Calculations on Li2PdGa in F-43m with DFT (PBEsol) yield a density of states N(E) averaged over approximately EF ± 0.2 eV of 0.360 states/eV per atom, a Fermi velocity averaged over the Fermi surface of 8.582 10⁵ m/s, a Voigt–Reuss–Hill shear modulus of 31.71 GPa, a Young's modulus (Voigt–Reuss–Hill average) of 83.65 GPa, a C11 of 93.91 GPa and a C12 of 68.56 GPa.

With DFT (PBEsol), we obtain for TiRu2Ge in Fm-3m (+1.8% shear strain between [110] and [001]) a density of states N(E) averaged over approximately EF ± 0.2 eV of 0.046 states/eV per atom, an E_strain of 1.661 meV atom⁻¹ and a shear stress τ of 2.165 GPa.

With hybrid DFT (HSE06), we obtain for Zr4InO2S in P-6m2 a density of states N(E) averaged over approximately EF ± 0.2 eV of 0.408 states/eV per atom.

With optB88-vdW, we obtain for TiNb2Co in Imm2 a density of states N(E) averaged over approximately EF ± 0.2 eV of 1.185 states/eV per atom, a Fermi velocity averaged over the Fermi surface of 2.425 10⁵ m/s, a spin polarization near the Fermi level of 10.10 % and a highest spin magnetic moment among all atomic sites of 0.805 μB.

Calculations on Hf4CN3 in I4/mmm with OFR2 yield a density of states N(E) averaged over approximately EF ± 0.2 eV of 0.259 states/eV per atom.

With DFT (r2SCAN), we obtain for Heusler ScCu2In (+2% (001) biaxial strain) a density of states N(E) averaged over approximately EF ± 0.2 eV of 0.354 states/eV per atom, a Fermi velocity averaged over the Fermi surface of 6.143 10⁵ m/s, an E_strain of 5.528 meV atom⁻¹ and an average in-plane normal stress (+ tensile, − compressive) of 2.588 GPa.

Calculations on HfTaNbCu in F-43m (on the lattice of HfTaNbIr) with rSCAN yield a density of states N(E) averaged over approximately EF ± 0.2 eV of 0.783 states/eV per atom and a Fermi velocity averaged over the Fermi surface of 3.646 10⁵ m/s.

With hybrid DFT (HSE06), we obtain for Sc2PtAg in P4/mmm (on the lattice of Sc2NiAg) a density of states N(E) averaged over approximately EF ± 0.2 eV of 0.496 states/eV per atom and a Fermi velocity averaged over the Fermi surface of 6.815 10⁵ m/s.

Calculations on CoPtGeSi in Pmc21 with DFT (LDA) yield a density of states N(E) averaged over approximately EF ± 0.2 eV of 0.250 states/eV per atom.

Calculations on Co3Al in Fm-3m with DFT (PBEsol) yield a density of states N(E) averaged over approximately EF ± 0.2 eV of 1.177 states/eV per atom, a Fermi velocity averaged over the Fermi surface of 2.213 10⁵ m/s, a spin polarization near the Fermi level of -64.00 % and a highest spin magnetic moment among all atomic sites of 1.695 μB.

With WC, we obtain for InGa2AsBi2 in I-4m2 (on the lattice of InGa2AsSb2) a density of states N(E) averaged over approximately EF ± 0.2 eV of 0.093 states/eV per atom.

With DFT (r2SCAN), we obtain for BAl3Sb4 in R3m (at 1.5 GPa) a density of states N(E) averaged over approximately EF ± 0.2 eV of 0.028 states/eV per atom.

With HSE12s, we obtain for PdNiGe in P4/nmm (ε_biax = +1.5% in the (110) plane, all other strains zero) a density of states N(E) averaged over approximately EF ± 0.2 eV of 0.135 states/eV per atom, an E_strain of 7.675 meV atom⁻¹ and an average in-plane normal stress (+ tensile, − compressive) of 5.901 GPa.

Calculations on Sc2HfCu in P4/mmm (under uniaxial strain of +0.5% in the [001] direction) with LAK yield a density of states N(E) averaged over approximately EF ± 0.2 eV of 0.990 states/eV per atom and a Fermi velocity averaged over the Fermi surface of 2.873 10⁵ m/s.

With DFT (LDA), we obtain for V3As in Pm-3n (with the lattice vectors of V3P) (remark: doubtful: the average over energy may be far from the value at the Fermi level itself, and can even change the other way) a density of states N(E) averaged over approximately EF ± 0.2 eV of 0.617 states/eV per atom.

With DFT (LDA), we obtain for Zr2VSi2 in P4/mbm (with the lattice vectors of Nb2VSi2) a density of states N(E) averaged over approximately EF ± 0.2 eV of 0.504 states/eV per atom.